rVV10 predicts that rock-salt SnTe has a heat of formation of -0.3 eV atom⁻¹. Measurements on SnTe (Fm-3m) find a formation enthalpy of -59.4 kJ/mol.